Crystal & Symmetry & Method & Computed band gap [eV] \\
\hline
Li2CuAsS4 & I-42m & WC & 0.92 \\